Computed values

[DFT (LDA)] tungsten ruthenium silicide WRu₃Si₂ (P4/mmm, no. 123), (101) surface, 11.0 Å thick film: work function Φ = 4.61 eV
[DFT-r2SCAN] CaIr₂SiGe (I4mm, no. 107), (100) surface, 6.2 Å thick film: work function Φ = 4.40 eV
[DFT-HSE06] intermetallic Ir₂Rh (P3̄m1, no. 164), (101̄0) surface, 9.3 Å thick film: work function Φ = 5.19 eV
[DFT-r2SCAN] intermetallic LaPtGa₂Al (Imm2, no. 44), (100) surface, 4.3 Å thick film: work function Φ = 3.98 eV
[DFT-HSE06] intermetallic Ni₇Al (I4/mmm, no. 139), (100) surface, 7.0 Å thick film (remark: doubtful: the cells may be in different spin or electronic states, so their differences needn't come from the stated change): work function Φ = 4.49 eV
[r2SCAN+rVV10] intermetallic Y₅NiAu₄ (P4/mmm, no. 123), (101) surface, 10.3 Å thick film: work function Φ = 3.67 eV
[r2SCAN+rVV10] intermetallic Y₂RuNi (Fm3̄m, no. 225), (110) surface, 4.7 Å thick film: work function Φ = 3.19 eV
[DFT-PBEsol] ScTiGe4, (010) film, about 9 Å thick (on the ordered crystal's own axes), with Y for the outermost Sc: work function Φ = 4.16 eV